Computed values

Task: estimate the r2SCAN+rVV10 result for Hf(BH4)2F2 (space group I-4, #82).
Answer: magnetic moment 0.00 μB per atom

Task: estimate the DFT (r2SCAN) result for WSiO5 (space group Pna2_1, #33).
Answer: magnetic moment 0.00 μB per atom

Q: What does r2SCAN+rVV10 give for Pb15TcO16 (space group P4mm) (remark: the magnetic order is undecided)?
A: The magnetic moment is 0.09 μB per atom.

Task: estimate the r2SCAN+rVV10 result for MgZnGa2Al2Te2Se6 (space group P-3m1, #164).
Answer: magnetic moment 0.00 μB per atom